Simulation summary

ordered Cs₀.₅Rb₀.₅H₂P [Pm] | GGA-PBEsol | theoretical min. direct gap: 1.934 eV
V₂MoFe [Fm3̄m] | GGA-PBEsol (remark: doubtful) | mean magnitude of the group velocity on the Fermi surface: 2.501 10⁵ m/s
ordered Ga₀.₂Al₀.₈N [I4̄] | GGA-PBEsol | Debye temperature from elastic constants: 823.0 K
MnCo₂CuN [P4/mmm] | GGA-PBEsol | formation enthalpy: -0.1 eV atom⁻¹
ordered In₀.₅Al₀.₅As₀.₅Sb₀.₅ [P222₁] | GGA-PBEsol (remark: without LO-TO splitting) | top zone-centre optical mode: 324 1/cm
CrAlCl₆ [R3̄] | r²SCAN | magnetic moment: 0.4 μB per atom
LaPdGe [P6₃/mmc] | GGA-PBEsol | formation enthalpy: -0.9 eV atom⁻¹
MgAl₂TiO₆ [R3̄] | rigid-ion Morse (force field) | arithmetic mean of the Voigt and Reuss shear moduli: 76.43 GPa | VRH-averaged elastic modulus E: 197.7 GPa | elastic stiffness constant C11: 365.6 GPa | elastic stiffness constant C12: 166.1 GPa | elastic stiffness constant C13: 81.85 GPa | elastic stiffness constant C33: 176.7 GPa
Al4N3Sb [Pm] | GAM (remark: doubtful: it relaxed to a cell whose proportions differ from the given one's by over 8%) | volume: 16 Å3/atom
orthorhombic CuGeO3 [Pmma] | r2SCAN+D3(BJ) (remark: not the ground state) | magnetic moment: 0.2 μB per atom
Sn₂Cd₃S₂Te₃ [R3̄m] | r²SCAN (remark: doubtful: the cell's symmetry or starting geometry may have kept it from a lower structure) | wavenumber of the lowest-lying optical phonon at the Brillouin zone centre (negative if imaginary): -36.86 1/cm
MoCl6 [P-31m], at 1 GPa | rVV10 | wavenumber of the lowest-lying optical phonon at the Brillouin zone centre (negative if imaginary): 80.98 1/cm
ordered Ga₀.₈Al₀.₂N [Imm2] | r2SCAN+D3(BJ) | volume: 11 Å3/atom
SnHfGe₂O₇ [C2] | optPBE-vdW | formation enthalpy: -2.3 eV atom⁻¹
CaLa₂PtO [P4/mmm] | optB88-vdW | average DOS within approximately ±0.2 eV of the Fermi level: 0.757 states/eV per atom
AlN [P42/mnm], +1% biaxial strain in the (110) plane | GGA-PBEsol | wavenumber of the lowest-lying optical phonon at the Brillouin zone centre (negative if imaginary): 145.9 1/cm | isotropic average of the lattice thermal conductivity tensor at room temperature: 202.7 W/(m K) | in-plane (⊥ c) lattice thermal conductivity at room temperature: 176.0 W/(m K) | κL along the c axis at room temperature: 256.2 W/(m K) | κl,avg (300 K, no isotope scattering): 202.9 W/(m K); vs measured: unstrained AlN (2H, P63mc): thermal conductivity = 2.85 W/(cm K); unstrained AlN (hexagonal, P63mc): thermal conductivity = 285 W/(m K)